First-principles data

Task: estimate the PET-MAD-S 1.6 (machine-learned potential) result for CaPd₂As₂P₂ [Immm].
Answer: E_f -0.47 eV atom⁻¹

Q: What does r2SCAN give for intermetallic NbRh₃Cd₂ [P4/mmm]?
A: The E_f is -0.34 eV atom⁻¹.